| crystal | space group | system | functional | result | observed |
|---|---|---|---|---|---|
| orthorhombic tetraindium triselenide | No. 58 | - | r2SCAN | calculated smallest direct band-gap energy E_g,dir 0.51 eV | band gap 0.65 eV |
| cubic Cl₆Cs₂CuSb | No. 225 | temperature: 300, bands: hse06, carriers: electrons, doping: 19 | AMSET without the carriers' screening of phonons (r2SCAN's bands fitted to HSE06's, with spin-orbit coupling) | electron mobility at 300 K (AMSET) 23 cm²/Vs; AMSET electron mobility along the second-best axis at 300 K 23 cm²/Vs; polar optical phonon (POP) fraction of intrinsic electron scattering at 300 K 97 %; intrinsic electron–polar-phonon scattering rate at 300 K 189.9 per ps; μ_e (n = 10¹⁹ cm⁻³, 300 K, AMSET) 21 cm²/Vs; σ (AMSET, n_e = 10¹⁹ cm⁻³, T = 300 K) 33 S/cm | - |